First-principles data

Compound; Space group; Method; Bulk modulus of elasticity [GPa]
Mg2ZrTi; P4mm; r2SCAN; 62.1
monoclinic cesium gallium telluride (CsGaTe₂); C2/c; r2SCAN+rVV10; 21.3